Calculated properties

We ran r2SCAN on hexagonal PSb2Ti6 (P-62m) and found that its mean Bader basin volume (Ti) is 12.5 Å³, its mean Bader basin volume (Sb) is 29.8 Å³ and its mean Bader basin volume (P) is 21.8 Å³. When monoclinic C16H16ClNO2S2 (Pc) is calculated with r2SCAN+SOC, the valence spin splitting is 2 meV and the conduction spin splitting is 0.00 meV. We ran r2SCAN on cubic LaRh4Y (F-43m) and found that its states at the Fermi level is 0.44 per eV per atom. We ran r2SCAN on triclinic CuF6Pt (P-1) and found that its elastic constant (C44) is 19.9 GPa, its elastic constant (C55) is 45.2 GPa, its elastic constant (C66) is 26.7 GPa, its elastic constant (C14) is 4.2 GPa, its elastic constant (C15) is -9.2 GPa and its elastic constant (C16) is -9.2 GPa.